formula; system; functional; remark; pre-exponential factor including the ZPE term at 900 °C (log10 of the value in s⁻¹)
hydrogenated amorphous silicon carbonitride (SiCN:H) with 39% H (modelled as Si36N22C28H54); reaction Si-H + HBr → Si-Br + H2 of one molecule with one Si-H bond, at one 1.49 Å bond picked for a low product, with the attacked Si bonded to 1 H and 3 N, and the leaving H to 1 Si; transition-state theory on r2SCAN+rVV10; "not checked against measurements; the glass is a bond-switching model; other bonds change too; no tunnelling or back reaction"; 13.5